Calculated properties

When In1 N3 Sc2 [P-3m1, No. 164] is calculated with DFT (LDA), the hole mass (harmonic mean over directions) is 0.391 m_e.